[WC] Ag₃Cd in Pm3̄m, No. 221, at the lattice parameters of Ag₃In: N(E) within ~0.2 eV of E_F = 0.279 states/eV per atom, avg. Fermi velocity v_F = 12.52 10⁵ m/s
[DFT-LDA] TaSnSe₂ in P6̄m2, No. 187, uniaxial strain ε = -1.5% along [11̄00]: N(E) within ~0.2 eV of E_F = 0.416 states/eV per atom, avg. Fermi velocity v_F = 5.077 10⁵ m/s
[DFT (PBEsol)] ordered Mg₀.₅Zn₀.₅S in I4̄2d, No. 122, +3% strain along [110], no Poisson relaxation: E_strained − E_unstrained = 5.969 meV/atom, uniaxial stress (tension positive) = 3.011 GPa
[DFT (PBEsol)] Sr₃Ga₂O₆ in I4/mmm, No. 139: softest optical mode frequency at q = 0 (negative if unstable) = 83.13 cm⁻¹, average high-frequency dielectric constant = 4.209, average lattice thermal conductivity at 300 K = 4.681 W/(m·K), lattice contribution to the thermal conductivity normal to the c axis at 300 K = 5.078 W/(m·K), lattice thermal conductivity parallel to c (300 K) = 3.888 W/(m·K), isotropic average of the lattice thermal conductivity tensor at 300 K in the absence of isotopic disorder = 4.689 W/(m·K)
[GAM] ordered Hg₀.₅Zn₀.₅Se in I4̄2d, No. 122, 4.5 GPa: calculated minimum direct band gap = 0.256 eV
[r2SCAN meta-GGA] Pt₂AuZn₃ in P4/mmm, No. 123: atomic volume = 14.7 A^3/atom
[TM] TiNb₂N in P4/nmm, No. 129: atomic volume = 14.0 A^3/atom
[SevenNet-l3i5 (machine-learned potential)] La3CoSn in Pm-3m, -1.6% biaxial strain in the (111) plane: atomic volume = 30.6 A^3/atom
[r2SCAN meta-GGA] Ba2Ag2SeTeH2 in P4mm: electron effective mass m* = 0.26 mₑ
[DFT (PBEsol)] CsMg₄P₂As in P4/mmm, No. 123: electron effective mass m* = 0.34 mₑ
[r2SCAN meta-GGA] SrCuIn₂Ge in I4mm, No. 107: enthalpy of formation = -0.42 eV per atom
[AM05] Mo₃HfCN₃ in P4mm, No. 99: N(E) within ~0.2 eV of E_F = 0.601 states/eV per atom
[DFT (PBEsol)] Zr2TaNbO8F2 in P2, +2.25% biaxial strain in the (001) plane, other dimensions held: E_strained − E_unstrained = 15.29 meV/atom, ⟨σ_∥⟩ (tension positive) = 7.758 GPa
[DFT-LDA] CaAg₂Se₂ in P3̄m1, No. 164: atomic volume = 21.4 A^3/atom
[AFQMC] SiTeH₂ in Cm, No. 8: atomisation energy per atom = 2.778 eV per atom
[DFT (PBEsol)] B₂NP in I4̄2d, No. 122: atomic volume = 8.5 A^3/atom